We ran r2SCAN meta-GGA on Zr4CN(101) (No. 109) (terminated by Zr over Zr2C, Zr and C) and found that its work function is 4.1 eV.